Calculated properties

crystal & symmetry & system & functional & remark & result \\
\hline
tetragonal Cs$_2$ClBr & P4/mmm, no. 123 & +3% biaxial strain in the (001) plane, other dimensions held & PBEsol & - & computed band gap 4.39 eV \\
beta-lithium aluminide & Fd-3m, no. 227 & - & PBEsol & - & lowest zone-center optical phonon frequency (negative if imaginary) 272.6 cm⁻¹ \\
TiNiCu & I4mm & -1% uniaxial strain along [110] & EAM (force field) & doubtful: it relaxed to a cell whose proportions differ from the given one's by over 8% & strain energy per atom 0.430 meV per atom; uniaxial stress (+ tensile, − compressive) -0.985 GPa \\
tetragonal MgZnO$_2$ & P-4m2, no. 115 & +1% biaxial strain in the (001) plane & PBE+D4 & - & strain energy per atom 0.625 meV per atom; average in-plane stress (tensile positive) 0.805 GPa \\